DFT results

Formula & Case & Theory & Remark & Transition-state energy relative to the separately adsorbed products [eV] \\
\hline
SiH$_3$Cl(ads) → SiH$_2$Cl(ads) + H(ads) on Si-terminated PtSi(011), axes b < a < c, at an F precoverage of 5.1 nm⁻² & lateral cell area: 1.58 nm² & optB88-vdW//rev-vdW-DF2 & the same calculation in rev-vdW-DF2 missed its lab check on clean surfaces' barriers; the surface itself rearranges; the layer rearranges into a higher form than its reference, and a lower one may exist; the products may have a lower form, or attract; the top lies below the separated reactants or products & -0.18 \\